{"compound": "Ni3GeS5", "space_group": "Pbca", "method": "r2SCAN+rVV10", "remark": "the magnetic order is undecided", "maximum local magnetic moment [μB]": 1.00, "J_s [T]": 0.16, "spin polarization ratio at the Fermi energy (absolute value) [%]": 93, "energy change from FM to the most stable non-FM ordering [meV per magnetic atom]": 1}
{"compound": "Zr3TiO6", "space_group": "R3", "method": "r2SCAN", "maximum local magnetic moment [μB]": 0.73, "J_s [T]": 0.00, "spin polarization ratio at the Fermi energy (absolute value) [%]": 0.00, "energy change from FM to the most stable non-FM ordering [meV per magnetic atom]": -30}
{"compound": "Cs2NaOsO6", "space_group": "Fmm2", "method": "r2SCAN", "remark": "the magnetic order is undecided", "maximum local magnetic moment [μB]": 0.81, "J_s [T]": 0.07, "energy change from FM to the most stable non-FM ordering [meV per magnetic atom]": 0.0}
{"compound": "ThMo2Tc3O14", "space_group": "R-3m", "method": "r2SCAN+U", "maximum local magnetic moment [μB]": 1.48, "J_s [T]": 0.00, "energy change from FM to the most stable non-FM ordering [meV per magnetic atom]": -156}
{"compound": "La2MnIrN4", "space_group": "C2/m", "method": "r2SCAN", "maximum local magnetic moment [μB]": 2.10, "J_s [T]": 0.00, "spin polarization ratio at the Fermi energy (absolute value) [%]": 0.00, "energy change from FM to the most stable non-FM ordering [meV per magnetic atom]": -143.4}
{"compound": "Fe2SeS2", "space_group": "P-1", "method": "r2SCAN+rVV10", "maximum local magnetic moment [μB]": 3.24, "J_s [T]": 0.06, "spin polarization ratio at the Fermi energy (absolute value) [%]": 44, "energy change from FM to the most stable non-FM ordering [meV per magnetic atom]": -275}
{"compound": "Bi2CrS4", "space_group": "C2/m", "method": "r2SCAN+rVV10", "remark": "the magnetic order is undecided", "maximum local magnetic moment [μB]": 2.72, "J_s [T]": 0.08, "spin polarization ratio at the Fermi energy (absolute value) [%]": 4, "energy change from FM to the most stable non-FM ordering [meV per magnetic atom]": 0.0}
{"compound": "Ca2TiReO6", "space_group": "P2_1/c", "method": "HSE06", "maximum local magnetic moment [μB]": 1.37, "J_s [T]": 0.00, "energy change from FM to the most stable non-FM ordering [meV per magnetic atom]": -64}
{"compound": "LaMnFeGaGe", "space_group": "Imm2", "method": "r2SCAN", "maximum local magnetic moment [μB]": 3.67, "J_s [T]": 0.13, "spin polarization ratio at the Fermi energy (absolute value) [%]": 36, "energy change from FM to the most stable non-FM ordering [meV per magnetic atom]": -85}
{"compound": "Y2Sc2ZrP3", "space_group": "Ama2", "method": "r2SCAN+rVV10", "remark": "the magnetic order is undecided", "maximum local magnetic moment [μB]": 0.29, "J_s [T]": 0.04, "spin polarization ratio at the Fermi energy (absolute value) [%]": 0.00, "energy change from FM to the most stable non-FM ordering [meV per magnetic atom]": 1}
{"compound": "BaZrO2", "space_group": "Pma2", "method": "r2SCAN", "maximum local magnetic moment [μB]": 0.98, "J_s [T]": 0.00, "spin polarization ratio at the Fermi energy (absolute value) [%]": 0.00, "energy change from FM to the most stable non-FM ordering [meV per magnetic atom]": -108}
{"compound": "Co2MnSiO6", "space_group": "P-1", "method": "r2SCAN+U", "remark": "the magnetic order is undecided", "maximum local magnetic moment [μB]": 2.81, "J_s [T]": 0.00, "energy change from FM to the most stable non-FM ordering [meV per magnetic atom]": -2}